TaO2.14N0.24/ML MoS2 gate stack
functional: r2SCAN with hybrid band edges
remark: a learned potential made the glass; this method failed its lab check
conduction band offset (TaO2.14N0.24 minus MoS2): 0.907 eV
valence band offset (barrier for holes from MoS2 into TaO2.14N0.24): 1.786 eV

I4/mcm Co2B(110) on Fm-3m LuN(100)
functional: r2SCAN+rVV10 with HSE06 band edges
remark: this method failed a lab check: a barrier's change between two metals on one substrate
n-SBH: 0.05 eV
p-SBH: 1.02 eV

LaPb3 on 3C-SiC(001)
functional: r2SCAN with HSE06 band edges
remark: this method failed its lab check
n-SBH: 0.44 eV
p-SBH: 1.78 eV

Al0.8Si0.2O1.6/ML WSe2 gate stack
functional: r2SCAN with hybrid band edges
remark: a learned potential made the glass; this method failed its lab check
conduction band offset (Al0.8Si0.2O1.6 minus WSe2): 1.644 eV
valence band offset (barrier for holes from WSe2 into Al0.8Si0.2O1.6): 4.126 eV